First-principles data

HSE06 predicts that a neutral vacant carbon site (VC) in rhombohedral YC3O6H3 (R3m) (supercell size: 26 atoms, reference: pure elements) has a formation energy of 4.91 eV. HSE06 gives the (110) surface of Nb5Ru (P4/mmm) (6.8 Å film) a theoretical band gap of 0.00 eV. optB88-vdW predicts that the (10-10) facet of hexagonal CuPt3Y2 (P63/mmc) (9.4 Å slab) has a DOS near EF (about ±0.2 eV) of 0.556 states/eV per atom. r2SCAN+rVV10 gives an yttrium-on-tungsten substitution (YW) (6-fold site) in triclinic W2La2O9 (P-1) (on 1 of 4 sublattice sites) a M_tot per cell of 3 Bohr magnetons and a largest atomic spin magnetic moment of 0.722 Bohr magnetons. r2SCAN predicts that monoclinic AlGa2AsTeS2 (Cm) has an elastic Debye temperature θD of 293.9 K. vdW-DF gives a platinum-on-gold substitution (PtAu) in orthorhombic Au2Nb (Cmcm) (on 1 of 24 sublattice sites) a DOS near EF (about ±0.4 eV) of 0.634 states/eV per atom. OFR2 gives a neutral Ag vacancy in Sc2PdAg (P4/mmm) (32-atom cell) a DOS near EF (about ±0.4 eV) of 0.819 states/eV per atom. r2SCAN gives the (11-20) facet of rhombohedral ZnRu4Ti3 (R-3m) (8.6 Å slab) a mean NN distance of 2.545 angstrom, a distance between the top and bottom atomic planes of the slab of 6.679 angstrom and a shortest interatomic distance of 2.477 angstrom. HSE06+D3(BJ) gives SnS2 (P42/nmc) a theoretical band gap of 2.09 eV. As measured, SnS2 (hexagonal, P-3m1) has a band gap of 2.3 eV. PBE0 gives Mo substituting for Ge in diamond-cubic Ge (Fd-3m) (1 in 54) (remark: doubtful: the step to a band edge, which was taken from another method's bands, may not hold here) a theoretical largest gap near EF of 1.609 eV and a theoretical energy separation between the highest filled and lowest empty states of 1.609 eV. rMS-RPBEl gives an indium-on-zinc substitution (InZn) in cubic ZnCd3Se4 (P-43m) (on 1 of 4 sublattice sites) (remark: doubtful: it includes the strain energy of another functional's geometry) a substitution energy E_sub of 0.89 eV. AM05 predicts that orthorhombic NiHfP (Pnma) has a DOS near EF (about ±0.4 eV) of 0.495 states/eV per atom.